Simulation summary

* fcc Cu, substitutional cobalt dopant (Co_Cu), doped with 12.5% cobalt: DFT (PBEsol) D(E) averaged from about 0.4 eV below to about 0.4 eV above E_F 0.732 states/eV per atom, spin polarization near the Fermi level -49.92 %, net spin magnetic moment per cell 0.925 Bohr magnetons, maximum local spin moment 0.987 Bohr magnetons
* BiAu4Pd3 in I4/mmm: HSE06 hybrid DFT D(E) averaged from about 0.4 eV below to about 0.4 eV above E_F 0.336 states/eV per atom
* AlGaIn4Sb6 in C2, substitutional silicon on the indium site (Si_In) (site 2 of 4), 1 of 12 replaced: HSE06 hybrid DFT D(E) averaged from about 0.4 eV below to about 0.4 eV above E_F 0.354 states/eV per atom
* ordered Ga0.4Al0.6 in R-3m, substitutional lead on the aluminum site (Pb_Al) (next to 6 Al and 6 Ga), 1 of 21 replaced: mBEEF D(E) averaged from about 0.4 eV below to about 0.4 eV above E_F 0.363 states/eV per atom
* Pt5Rh3 in I4/mmm, substitutional silver on the platinum site (Ag_Pt) (next to 6 Pt and 6 Rh), 1 of 20 replaced: r2SCAN meta-GGA D(E) averaged from about 0.4 eV below to about 0.4 eV above E_F 1.498 states/eV per atom
* Fe2Si in P-3m1: HSE12 D(E) averaged from about 0.4 eV below to about 0.4 eV above E_F 0.301 states/eV per atom, spin polarization near the Fermi level -39.39 %, maximum local spin moment 3.080 Bohr magnetons
* L12 Pd3Fe, substitutional bismuth on the iron site (Bi_Fe), 1 of 8 replaced: MS-PBEl D(E) averaged from about 0.4 eV below to about 0.4 eV above E_F 0.789 states/eV per atom, spin polarization near the Fermi level -38.49 %, net spin magnetic moment per cell 31.83 Bohr magnetons, maximum local spin moment 3.504 Bohr magnetons
* Al2ZnTa in P4/mmm, neutral tantalum-site vacancy (V_Ta), supercell of 32 atoms: DFT-LDA D(E) averaged from about 0.4 eV below to about 0.4 eV above E_F 0.331 states/eV per atom